compound	case	theory	remark	removal energy at the easiest site found, with any ligands taken from the surface [eV]
Si(110), with one H on each top Si atom, after replacing 9.6 H per nm² by F	removal of one surface atom as SiF2(g), 1.25 nm² cell	rev-vdW-DF2//r2SCAN+rVV10	not checked against measurements; an upper bound	2.93